Calculated properties

According to PET-MAD-S 1.6 (machine-learned potential), the (111) surface of Ru (space group Fm-3m) (13.2 Å film) has an E_surf of 2.32 J/m².
At the PBEsol+D3 level, P incorporated on the S sublattice (P_S) (next to 4 Zn) in ordered Hg0.25Zn0.75S0.5Se0.5 (space group Pmm2) (1/8 substitution) shows a calculated widest band gap in the vicinity of the Fermi level of 0.620 eV and a calculated energy separation between the highest filled and lowest empty states of 0.000 eV.
According to PBEsol, the (11-20) surface of WMoN2 (space group P3m1) (5.8 Å film) has an E_surf of 1.58 J/m².
At the PET-MAD-S 1.6 (machine-learned potential) level, ordered In0.4Ga0.2Al0.4As (space group Cm) shows a VRH shear modulus G of 33.80 GPa and a Young's modulus (Voigt–Reuss–Hill average) of 85.73 GPa.
According to r2SCAN, GaAl5P3As3 (space group P3m1) has a unit cell dimension a of 3.939 Å and a unit cell dimension c of 19.30 Å.
According to SevenNet-l3i5 (machine-learned potential), Cu3 In1 Y4 (space group Im-3m) has a volume of 22.9 A^3/atom.
At the HSEsol level, Ag1 Cr2 K3 O8 (space group P-3m1) shows a calculated electronic band gap of 3.58 eV.
According to PBEsol, the (100) surface of MoSi2-type Ti2Pd (space group I4/mmm) (6.2 Å film) has an E_surf of 2.27 J/m².
According to PBE+D3(BJ), P substituting for S (next to 3 Bi) in BiSb3S2Te4 (space group Cm) (1 in 6) has a calculated widest band gap in the vicinity of the Fermi level of 0.286 eV and a calculated energy separation between the highest filled and lowest empty states of 0.000 eV.
According to PBEsol, Ge2 O6 Ti1 (space group C2) has an electron band mass of 1.04 mₑ.
At the PBE level, a (110) slab of Fe3 Ni2 (space group I4/mmm) (film thickness 5.3 Å) shows a net magnetization of 1.96 Bohr magnetons per atom.
At the r2SCAN level, a (010) slab of B2 Fe1 Ni1 (space group Pmc2_1) (film thickness 7.8 Å) (remark: doubtful) shows a work function Φ of 4.96 eV.
At the PBEsol level, a neutral H interstitial defect (H_i) in rhombohedral Sb (space group R-3m) (supercell size: 32 atoms, reference: pure elements) shows a defect formation energy of 1.02 eV.
At the LDA level, a (10-10) slab of In1 P1 (space group P6_3/mmc) (film thickness 10.1 Å) (remark: doubtful: it includes the strain energy of another functional's geometry) shows an E_surf of 0.80 J/m². Measurements on In1 P1 (F-43m) find a surface energy of 0.86 J/m² (single crystal, (110) face, indentation bend fracture).
According to r2SCAN, Si11 Sn1 (space group P-4m2) has a unit cell dimension a of 3.909 Å and a unit cell dimension c of 16.62 Å.
According to r2SCAN, As incorporated on the Si sublattice (As_Si) (site 2 of 3) in ordered IrPtGe0.5Si1.5 (space group Pm) (with 16.7% arsenic) has a unit cell dimension a of 5.486 Å, a b of 3.660 Å, a unit cell dimension c of 6.065 Å, an average distance from the impurity site to the 8 nearest atoms of 2.635 Å and a lattice volume change on a per-atom basis of 1.483 %.
At the PBEsol level, In incorporated on the Cd sublattice (In_Cd) in Cd1 O1 (space group Cmc2_1) (12.5% In doping, +1% biaxial strain in the (11-20) plane) shows a unit cell dimension a of 3.585 Å, a b of 6.364 Å, a unit cell dimension c of 5.742 Å, an average distance from the impurity site to the 4 nearest atoms of 2.101 Å and a lattice volume change on a per-atom basis of -0.032 %.
According to PBEsol, Na1 O1 S1 Y1 (space group P3m1) has a heat of formation of -1.96 eV atom⁻¹.
According to RPBE, a (110) slab of Co1 Ni1 Pd2 (space group Pmm2) (film thickness 10.6 Å) has a net magnetization of 0.83 Bohr magnetons per atom.
According to SevenNet-0 (machine-learned potential), AgBiO2 (space group R-3m) has a maximum zone-centre vibrational frequency of the computational cell of 463.9 1/cm.
According to LDA, a (11-20) slab of L11 PtPd (space group R-3m) (film thickness 9.8 Å) (remark: doubtful: it includes the strain energy of another functional's geometry) has an E_surf of 2.57 J/m².
According to HSE06, a 2D form of Br1 Cl5 Pb3 has an ionization energy of 7.96 eV.
At the LAK level, ordered Ge0.5Si0.5O2 (space group Pmmm) (remark: doubtful: it includes the strain energy of another functional's geometry) shows a heat of formation of -2.30 eV atom⁻¹.
According to HSE06@PBE, Cd4 La1 Na1 P4 (space group P2/m) has a calculated electronic band gap of 1.51 eV.
At the WC level, Ir3 Ni1 (space group Pm-3m) (remark: doubtful: it includes the strain energy of another functional's geometry) shows an enthalpy of mixing ΔH_mix with respect to pure Fm-3m iridium and Fm-3m nickel of 101.6 meV/atom.
According to HSE06@PBE, a neutral vacant Te site (Va_Te) in ordered CdTe0.75Se0.25 (space group R3m) (biaxial ε∥ = -3% on (111), 32 atoms/cell) has a calculated widest band gap in the vicinity of the Fermi level of 1.920 eV and a calculated energy separation between the highest filled and lowest empty states of 1.920 eV.
At the HSE03 level, Sb incorporated on the Si sublattice (Sb_Si) (site 5 of 6) in C1 Ge2 Si3 (space group P3m1) (with 5.56% antimony) (remark: doubtful: the step to a band edge, which was taken from another method's bands, may not hold here) shows a calculated energy separation between the highest filled and lowest empty states of 0.000 eV.
According to optB88-vdW, ordered Hf0.5Zr0.5Cl4 (space group P2) has a heat of formation of -2.12 eV atom⁻¹.
At the PBE level, a (11-20) slab of As1 In3 P2 (space group P3m1) (film thickness 8.3 Å) shows a calculated electronic band gap of 1.29 eV.
At the PBE level, a (010) slab of Pd1 Si6 Sr2 Zn1 (space group Cm) (film thickness 6.6 Å) shows an E_surf of 0.70 J/m².
According to PBE, a (110) slab of chalcopyrite-type ZnSnSb2 (film thickness 8.8 Å) (remark: doubtful: it includes the strain energy of another functional's geometry) has an E_surf of 0.43 J/m².
At the AM05 level, the (110) surface of RuIrGeSi (space group P4mm) (4.1 Å film) (remark: doubtful: it includes the strain energy of another functional's geometry) shows an E_surf of 1.69 J/m².